Calculated properties

With DFT-r2SCAN, we obtain for BaY2S4 (#62) a calculated Eg (direct) of 2.16 eV.
Calculations on KLaBi2O6 (#146) with DFT-HSE06 yield a calculated Eg (direct) of 1.63 eV.